Computed values

| crystal | symmetry | functional | result |
|---|---|---|---|
| Y2AgAu3Ga4 | P-4m2 | DFT (r2SCAN) | nearest-neighbour bond length d(Au–Ga) 2.46 Å; nearest-neighbour bond length d(Ag–Ga) 2.59 Å; nearest-neighbour bond length d(Y–Ga) 3.24 Å |
| Ni₈Si | I4/mmm | DFT (r2SCAN) | shortest Ni–Ni distance 2.42 Å; nearest-neighbour bond length d(Ni–Si) 2.44 Å |
| Mn2Co3Zn | Cmmm | DFT (r2SCAN) | nearest-neighbour bond length d(Co–Zn) 2.46 Å; nearest-neighbour bond length d(Mn–Co) 2.49 Å |
| ZnAuYb | Pnma | DFT (r2SCAN) | nearest-neighbour bond length d(Au–Zn) 2.63 Å; nearest-neighbour bond length d(Yb–Au) 3.01 Å |
| V₂MgO₄ | P1 | r²SCAN+U | nearest-neighbour bond length d(V–O) 1.90 Å; nearest-neighbour bond length d(Mg–O) 1.96 Å |
| FeCaB₄ | Pbam | DFT (r2SCAN) | shortest B–B distance 1.70 Å; nearest-neighbour bond length d(Fe–B) 2.21 Å; nearest-neighbour bond length d(Ca–B) 2.57 Å |
| RhMnTe | F-43m | DFT (r2SCAN) | nearest-neighbour bond length d(Mn–Rh) 2.66 Å; nearest-neighbour bond length d(Rh–Te) 2.66 Å |
| Na2MgThTe4 | P2/m | r²SCAN+rVV10 | nearest-neighbour bond length d(Mg–Te) 3.02 Å; nearest-neighbour bond length d(Th–Te) 3.10 Å; nearest-neighbour bond length d(Na–Te) 3.17 Å |
| LaBi3Cr4O12 | Pm | r²SCAN+U | nearest-neighbour bond length d(Cr–O) 1.98 Å; nearest-neighbour bond length d(Bi–O) 2.31 Å; nearest-neighbour bond length d(La–O) 2.41 Å |
| PaScCa₂S₆ | P2₁/c | DFT (r2SCAN) | nearest-neighbour bond length d(Sc–S) 2.56 Å; nearest-neighbour bond length d(Pa–S) 2.62 Å; nearest-neighbour bond length d(Ca–S) 2.84 Å |
| GaAu₃Sb | P2₁/m | DFT (r2SCAN) | nearest-neighbour bond length d(Au–Ga) 2.60 Å; nearest-neighbour bond length d(Au–Sb) 2.64 Å |
| C₁₄H₁₆CdN₁₀O₈ | P-1 | r²SCAN+rVV10 | nearest-neighbour bond length d(O–H) 0.98 Å; nearest-neighbour bond length d(C–H) 1.08 Å; nearest-neighbour bond length d(C–O) 1.23 Å; shortest N–N distance 1.31 Å; nearest-neighbour bond length d(C–N) 1.33 Å; shortest C–C distance 1.38 Å |